Ta<sub>2</sub>NbVO<sub>10</sub> in Pm / revPBE (remark: doubtful: it includes the strain energy of another functional's geometry) / heat of formation: -2.43 eV atom⁻¹
CsO<sub>2</sub> in I4/mmm, neutral native O interstitial, 24-atom simulation cell, -2% equibiaxial strain parallel to (001) / AM05 / electronic DOS in a window of about ±0.4 eV centered on the Fermi energy: 1.177 states/eV per atom